BiAs₂Sb₃Se₄Te₅, 2D form
functional: MACE-MPA-0 (machine-learned potential)
mixing energy relative to isostructural Bi₃Sb₃Se₄Te₅ and As₃Sb₃Se₄Te₅ sheets: 7.993 meV atom⁻¹